Simulation summary

At the PET-MAD-S 1.6 (machine-learned potential) level, monoclinic Ga3Al3N4P2 (Cm, monoclinic) shows a lowest zone-center optical phonon frequency (negative if imaginary) of 96.78 cm^-1.
At the PBE+D3(BJ) level, orthorhombic zirconium pentatelluride (ZrTe5) (Cmcm, orthorhombic) (+3% uniaxial strain along [100]) shows a maximum distance from Te to its first-shell neighbors of 3.504 angstrom and a mean transverse strain ε_trans of -0.528 %.
According to rVV10, trigonal ZrHf2SSe5 (P3m1, trigonal) (-0.5% uniaxial strain along [0001]) has a ΔE vs. the undeformed cell of 0.084 meV atom⁻¹ and a longitudinal stress in uniaxial tension (+) or compression (−) of -0.217 GPa.
At the MACE-MPA-0+D3(BJ) (machine-learned potential) level, B2NAs (P-4m2) (+0.5% biaxial strain in the (110) plane) (remark: doubtful: it relaxed to a cell whose proportions differ from the given one's by over 8%) shows a ΔE vs. the undeformed cell of 0.585 meV atom⁻¹ and a ⟨σ∥⟩ (tension positive) of 1.986 GPa.